(101) surface of α-cristobalite SiO$_{2}$ with 4.9 Q³ silanols per nm², reaction Al-O-H* + GaMe3 → Al-O-GaMe2* + CH4 (next cycle's ligand exchange; following O-H* + AlMe3 → O-AlMe2* + CH4 and then O-AlMe2* + H2O → O-AlMe(OH)* + CH4 and then O-AlMe(OH)* + H2O → O-Al(OH)2* + CH4; the grafted Al is bonded to one O and one OH of the surface), 1.63 nm² surface cell by HSE06-D3(BJ)//r2SCAN+rVV10 (remark: not checked against measurements; the reference surface relaxed to a lower form; the starting fragment isn't quite the equation's) → adsorption energy before reaction (negative if bound) -1.08 eV, reaction energy (from the separated reactants to the separated products) -1.92 eV, reaction energy (from the separated reactants to the adsorbed products, before desorption) -2.15 eV, desorption energy of the gaseous product 0.23 eV
gaseous InMe2(SiMe3), name: dimethyl(trimethylsilyl)indium by G0W0@ωB97X-D3(BJ)//ωB97X-D3(BJ) (remark: not checked against measurements) → binding energy of occupied level 2 (counted from the highest, with levels of like energy grouped) 9.0 eV, binding energy of occupied level 3 (counted from the highest, with levels of like energy grouped) 10.8 eV, binding energy of occupied level 4 (counted from the highest, with levels of like energy grouped) 12.4 eV, binding energy of occupied level 5 (counted from the highest, with levels of like energy grouped) 13.4 eV, binding energy of occupied level 6 (counted from the highest, with levels of like energy grouped) 13.8 eV, binding energy of occupied level 7 (counted from the highest, with levels of like energy grouped) 14.3 eV
a-InGaO (In:Ga = 1:2), In atom (neighbours O at 2.08, 2.12, 2.12, 2.17 and 2.33 Å; nearest metal In at 3.18 Å; 2.23 Å from the defect) at an O vacancy with one H 3.7 Å away (charge 0; as H on metal; the missing O was bonded to 3 Ga; the metals nearest to the vacant site are Ga at 1.7 Å, In at 2.2 Å, In at 2.3 Å, In at 3.0 Å and Ga at 3.4 Å) by HSE06 on r2SCAN geometries (remark: a learned potential made the glass; this form is never the stable one in HSE06) → net s spin on the atom (in its PAW sphere) 0.014 electrons, net p spin on the atom (in its PAW sphere) 0.013 electrons, net d spin on the atom (in its PAW sphere) 0.008 electrons
near-interface regular Hf–O bond, a-HfO$_{2}$ on a-SiO$_{2}$, 0.9 Å into the amorphous HfO2 from interface 2, total charge 0, reaction: Hf-O + H2 → Hf-H + H-O by r2SCAN + transition-state theory with a kT/h prefactor (remark: one path at one site in one model; the bonds that change differ from those named; not checked against measurements) → log10 of the zero-point-corrected forward rate per second (at 125 °C) -5.1, log10 of the zero-point-corrected forward rate per second (at 400 °C) 2.5, log10 of the zero-point-corrected reverse rate per second (at 125 °C) 6.9, log10 of the zero-point-corrected reverse rate per second (at 400 °C) 9.6
isolated W adatom on Cu(100) with 25% Mg in the top layer by RPBE (remark: not checked against measurements; the adatom is metastable, as it's lower once it enters or rearranges the surface; functionals disagree on its spin; the added element's arrangement is assumed) → hopping diffusion barrier in the easiest direction 0.687 eV, barrier for exchange with a surface atom 0.402 eV
rearranged form of bare monoclinic ZrO2(001), recoil ejection of O from the surface, kick along the outward normal to the O atom, which has 2 O-Zr bonds to the surface and is outermost, 1.07 nm² cell at 0 K by r2SCAN molecular dynamics (remark: not checked against measurements) → threshold recoil energy 9.99 eV, ratio of the threshold recoil energy to the frozen-atom removal energy 1.07
the aqueous cleavage of the Hf-O bond of Hf(OH)3-OHf(OH)3 (a cluster model of HfO2) by water, 1 further explicit water, in pure water, hydrolysis by B3LYP-D4/C-PCM (remark: this method missed its lab check; the metal has fewer neighbors than in many solids, so may react far more easily than its film; the metal may hold too few waters; ωB97M-V's barriers on metals are below measured ones; forms with a further bridge, which can be much lower, were left out) → Gibbs energy rise at 25 °C (between the two points that set ωB97M-V's barrier) 43.7 kJ/mol
reconstructed fluorinated h-La$_{2}$O$_{3}$(0001) with F, after substitution of 2.5 O nm⁻² by 2 F apiece, reaction O(surface) + 2 HF(g) → 2 F(surface) + H2O(g), surface unit cell of 1.20 nm² by HSE06//r2SCAN+rVV10 (remark: not checked against measurements; a rebuilt layer, which a real surface needn't reach) → mean reaction energy (from zero up to this coverage) -2.03 eV, mean reaction energy (from 1.7 per nm² up to this coverage) -2.34 eV
bare (111)-oriented rhodium surface, C atom (in C2H6N; bonded to 3 H and N; one of 2 alike) of the adsorbed product of the step SiMe3(NMe2) → SiMe3* + NMe2*, coverage 1.01 × 10¹⁴ cm⁻² by r2SCAN ΔSCF on r2SCAN+rVV10 geometries (remark: its lab check passed, but had no case like this; the product may have lower forms) → core-level C 1s binding energy (from the Fermi level, calibrated to one measured line) 285.04 eV
wurtzite AlN (space group P63mc), Mg on Al's site next to S on N's site, charge +1, spin 1/2, about Cs symmetry, nucleus: Al with 4 N at 1.87 to 1.90 Å, 1.9 Å from the atom with the most spin, mean of 2 alike by r2SCAN on HSE06 geometries (remark: the isotropic part lacks core polarization) → isotropic ²⁷Al hyperfine coupling a -24.7 MHz, axial ²⁷Al hyperfine coupling b (A∥ = a + 2b) 0.49 MHz
dissociation of aqueous [TiO(C$_{2}$H$_{3}$O$_{2}$)$_{2}$(H$_{2}$O)$_{2}$] into H⁺ and [Ti(C$_{2}$H$_{3}$O$_{2}$)$_{2}$(OH)$_{3}$]⁻, ligand, in any protonation state: acetate by r2SCAN-D4/SMD//B3LYP-D4 with no outer waters and a literature proton hydration energy (remark: the same calculation in ωB97M-V/SMD missed its lab check; the method's mean absolute error on like measurements is 4.0 log units) → pKa at 25 °C 3.5
NiCl2 adsorbed on Al/Ni-terminated NiAl(110) precovered with 7.5 Cl per nm², 0.94 nm² cell by rev-vdW-DF2 (remark: an adsorbed state may be short-lived) → shortest bond from adsorbate Ni to surface Al 2.35 Å, shortest bond from adsorbate Ni to surface Ni 2.40 Å, shortest bond from adsorbate Cl to surface Ni 2.35 Å, shortest bond from adsorbate Cl to surface Al 2.32 Å, longest Ni-Cl bond length within the adsorbate 2.11 Å
gaseous SnCp(OH), name: (cyclopentadienyl)(hydroxo)tin by binary-encounter-Bethe (BEB) theory on G0W0 levels//ωB97X-D3(BJ) (remark: not checked against measurements) → total electron-impact ionization cross section at 10 eV 0.625 Å², total electron-impact ionization cross section at 12 eV 1.80 Å², total electron-impact ionization cross section at 15 eV 4.08 Å², total electron-impact ionization cross section at 20 eV 8.12 Å², total electron-impact ionization cross section at 30 eV 13.7 Å², total electron-impact ionization cross section at 50 eV 18.0 Å²
defective α-AlF$_{3}$(01-12) surface with one AlF$_{3}$ added as an ad-unit, ligand transfer F* + Hhfac → hfac* + HF, which hands hfac to the added Al atom (originally bonded to 5 F), surface unit cell of 1.92 nm² by RPBE//r2SCAN+rVV10 (remark: r2SCAN+rVV10 missed its lab check on barriers; a higher saddle may lie on the way; a lower path may exist; the barrier may be largely the molecule's release from another site) → activation barrier (from the adsorbed state) 2.15 eV, transition-state energy (relative to the separated reactants) 1.89 eV, reverse barrier (from the adsorbed products) 0.12 eV
decomposition of adsorbed CH$_{2}$C(CH$_{2}$)N to adsorbed CH$_{2}$CN and adsorbed CH$_{2}$ on Hf/N-terminated HfN(100) by optB88-vdW//rev-vdW-DF2 (remark: the same calculation in rev-vdW-DF2 missed its lab check) → activation barrier from the adsorbed reactant 1.41 eV
As dangling bond (backed by one As, one Ga and one In) with added O near the interface of Al$_{2}$O$_{3}$ on As-terminated In$_{0.5}$Ga$_{0.5}$As(001), 0.9 Å beneath the top (001) surface of In$_{0.5}$Ga$_{0.5}$As, As-terminated, in contact with Al$_{2}$O$_{3}$, interface 1 by hybrid DFT (HSE06) (remark: one site in one model; the passivant doesn't stay bonded at the defect; the defect moves or rebonds away from this site) → net spin moment (charge state -2) 1 μB, length of the O atom's shortest bond, to Al (charge state -2) 1.776 Å, intrinsic atomic orbital (IAO) charge of the O atom (charge state -2) -0.91 e, largest Hirshfeld spin of one atom, on As (charge state -2) 0.57 μB
Ta$_{2}$AlC (space group P6$_{3}$/mmc, no. 194), interstitial Cl diffusion, along the fastest diffusion direction, in the (001) plane by r2SCAN+rVV10 + harmonic transition-state theory on rescaled r2SCAN geometries and vibrations (remark: not checked against measurements) → log10 of the diffusivity in m²/s (100 °C) -38.7, log10 of the diffusivity in m²/s (400 °C) -24.0, log10 of the diffusivity in m²/s (800 °C) -17.3, activation energy of diffusion (Arrhenius slope at 400 °C) 2.43 eV, log10 of the diffusion prefactor D0 in m²/s (400 °C) -5.9
β-ZrF$_{4}$(100) decorated with a single ZrF$_{4}$ unit, reaction Zr(NMe3)* + NMe3(g) → Zr(NMe3)2* at the added Zr atom (originally bonded to 6 F), surface unit cell of 1.54 nm² by RPBE//r2SCAN+rVV10 (remark: not checked against measurements) → reaction energy of the ligand's uptake 0.01 eV
TS for inward diffusion of F at Si-terminated NiSi$_{2}$(111), the weakest-bound atom of a 5.9 F atoms/nm² adlayer (3 per cell), others kept on the surface, between its most stable site within 2.58 Å below the surface and that 2.58–5.16 Å deep by rev-vdW-DF2 (remark: a whole plane shifted sideways, so it may depend on the slab's size) → vibrational frequency of F in the fixed host (lower of two modes across the path) 288 cm⁻¹, vibrational frequency of F in the fixed host (higher of two modes across the path) 423 cm⁻¹
Si2N2O (space group Cmc21), B on Si's site next to C on N's site, charge -1, spin 1/2, about C1 symmetry, nucleus: O with 2 Si at 1.62 to 1.64 Å, 2.8 Å from the atom with the most spin by hybrid DFT (HSE06) → principal ¹⁷O hyperfine value (smallest in size) -18.6 MHz, principal ¹⁷O hyperfine value (middle in size) -18.7 MHz, principal ¹⁷O hyperfine value (largest in size) -27.0 MHz, core-polarization part of the isotropic ¹⁷O hyperfine coupling 1.72 MHz
monoclinic HfO2 (space group P21/c), In on Hf's site next to S on O's site, charge 0, spin 1/2, on the O site with 3 Hf at a mean 2.08 Å, about C1 symmetry, nucleus: O with 4 Hf at 2.15 to 2.24 Å, 2.85 Å from the atom with the most spin by PBEsol on HSE06 geometries (remark: this charge is never the stable one) → isotropic ¹⁷O hyperfine coupling a -9.71 MHz, axial ¹⁷O hyperfine coupling b (A∥ = a + 2b) -6.87 MHz, quadrupole coupling eQVzz/h of ¹⁷O -0.59 MHz, net spin on the atom (in its Voronoi cell) 0.047 electrons
amorphous In-Ga-Zn-O (In:Ga:Zn = 4:1:1), In atom (bonded to 5 O and 1 H; to 5 O without the defect; 2.09 Å from the defect) at interstitial H (charge -1; as H on metal; nearest metals In at 1.8 Å, In at 2.1 Å, Zn at 3.0 Å, In at 3.1 Å and In at 3.4 Å) by DFT (r2SCAN) (remark: such values missed their lab check, which had only other elements; a learned potential made the glass; usually not the lowest form at this charge) → quadrupole coupling C_Q of ¹¹⁵In -352 MHz, field-gradient asymmetry η 0.42
a-GaZnO (Ga:Zn = 1:5), O atom (bonded to 4 Zn; 3.16 Å from the defect) at an O vacancy holding two H (charge +2; as one H on metal and a hydroxyl; the missing O was bonded to 4 Zn; nearest metals Zn at 1.9 Å, Zn at 2.0 Å, Zn at 2.4 Å, Zn at 2.7 Å and Zn at 3.5 Å) by DFT (r2SCAN) (remark: such values missed their lab check; a learned potential made the glass) → quadrupole coupling C_Q of ¹⁷O 2.02 MHz, field-gradient asymmetry η 0.23
an antiparallel bilayer of GaSe-type InS on SnSe2 in AbC BaaB stacking, sites lettered from the bottom, anions in capitals, strained to a common lattice by r2SCAN+rVV10 (remark: not checked against measurements) → energy relative to AbC AccA stacking 4.81 meV per unit cell, interlayer spacing between the facing atomic planes 3.102 Å, electrostatic potential step (vacuum above minus below) -22.0 mV, interlayer shear mode of rigid layers 14.1 cm-1, interlayer breathing mode of rigid layers 25.5 cm-1, electron transfer from the lower layer to the upper 0.54 ×10¹² cm⁻²
Y-doped wurtzite ZnO with Y on 4.17% of cation sites and charge-compensating vacancies on 2.08% of cation sites, zero stress, single Zn$_{45}$Y$_{2}$O$_{48}$ SQS, monodomain state by DFT-PBEsol (remark: not checked against measurements) → piezoelectric constant e33 1.35 C/m², piezoelectric constant e31 -0.51 C/m², piezoelectric constant e15 -0.44 C/m², piezoelectric constant e31,f of a clamped film -1.18 C/m²
ruthenium aluminide (space group Pm-3m, no. 221), Re$_{\mathrm{Al}}$ by RPBE on r2SCAN geometries (remark: not checked against measurements) → solution energy (against bulk Re and bulk Al) 0.95 eV
oxygen vacancy with incorporated chlorine near the interface between amorphous Al$_{2}$O$_{3}$ and the amorphous SiO$_{2}$ beneath it, depth in a-Al$_{2}$O$_{3}$ = 0.6 Å, relative to interface 1 by hybrid DFT (HSE06) (remark: one site in one model; its depth differs with its charge; this method missed its lab check) → isotropic Si-29 hyperfine coupling of the atom with the most spin (charge state 0) -316.9 MHz
cleavage of the Ge–O bond by aqueous HF$_{2}$⁻ in the Ge(OGeH$_{3}$)(OH)$_{2}$-OGeH$_{3}$ cluster model of GeO$_{2}$, microsolvated by 3 extra waters, 1 mol/L etchant, associative route by LC-ωPBE-D3(BJ)/SMD//B3LYP-D4 (remark: this method missed its lab check) → Gibbs energy of the product complex relative to the separated reactants (25 °C) 3.2 kJ/mol
*SiHF$_{2}$ → *SiHF + *F over Ir(100) by harmonic transition-state theory on rev-vdW-DF2 (remark: this method missed its lab check on barriers; only an estimate, as no saddle converged; further bonds break past the saddle) → log10 of the forward rate constant in s⁻¹ (200 °C) 5.8, log10 of the forward rate constant in s⁻¹ (300 °C) 7.1, log10 of the forward rate constant in s⁻¹ (400 °C) 8.0, log10 of the backward rate constant in s⁻¹ (300 °C, per site at unit coverages) 13.1
SiH$_{3}$SiH$_{2}$* on Mo$_{3}$Si(110) (Si-terminated) with 4.4 Cl per nm² pre-adsorbed, 1.35 nm² surface supercell by rev-vdW-DF2 (remark: the layer rearranges into a higher form than its reference, and a lower one may exist; an adsorbate has partly split; an adsorbed state may be short-lived) → net Bader charge on the adsorbate -0.32 e, work function change on adsorption 0.06 eV, highest harmonic wavenumber of the adsorbate 2160 cm-1
PbTiO$_{3}$ in its perovskite form, film, (111) orientation, +2% biaxial strain, space group No. 8 (Cm), pseudocubic axes a ≤ b ≤ c, monodomain, T = 0 K, strain clamped by r2SCAN+rVV10 with PBEsol's Born charges and ε∞ (remark: this method missed its lab check; the cell is polar, so this may be a frozen ferroelectric's response) → permittivity between fields of ±1 MV/cm (normal to the film) 162, polarization induced by 1 MV/cm (normal to the film, in the stiffer sense) 13.12 μC/cm², energy density stored at 1 MV/cm (normal to the film, in the stiffer sense) 6.44 J/cm³
silicon nitride wet-etch step in which aqueous HF with HCl breaks the Si-N bond of the model cluster Si(NH$_{2}$)(OH)$_{2}$-NH$_{2}$, associative reaction path, 1 M etchant as a preformed complex, 3 added explicit waters by ωB97M-V/SMD//B3LYP-D4 (remark: this method missed its lab check) → electronic energy of the third intermediate relative to the separated reactants (adduct) -203.2 kJ/mol, electronic energy of the fourth transition state relative to the separated reactants (Si-N breaks) -145.0 kJ/mol, electronic energy of the product complex relative to the separated reactants -244.5 kJ/mol